First-principles data

Compound & Symmetry & System & Functional & Remark & Result \\
\hline
TiO2 & P42/mnm & (001) surface, rutile-type structure, 17.7 Å slab, with a stepped cut in a cell of 4.60 × 9.19 Å, for the O atom 0.01 Å below the outermost atom & r²SCAN & may depend on the slab's thickness & net Bader charge -1.16 e; closest O-Ti contact 1.857 Å \\
diffusive transport of nitrogen along the Σ5[001](210) symmetric tilt GB in molybdenum (bcc) & - & - & PBEsol & the same calculation in r2SCAN missed its lab check & energy barrier for interstitial nitrogen migration parallel to [12̄0] 1.71 eV \\
gaseous thiophene & - & C atom (bonded to H and 2 C; one of 2 alike), isolated molecule & CCSD(T) with a fixed core hole on r2SCAN+rVV10 geometries & - & ΔBE(C 1s) vs. gas-phase CH₄ (reference C bonded to 4 H) -0.39 eV \\
SiH₃F + H₂ → SiH₄ + HF protolysis transition state in the gas phase & - & singlet path & ωB97X-D3(BJ) & - & forming H–F bond length 1.21 Å; Mayer bond order of the developing hydrogen–fluorine bond 0.35 \\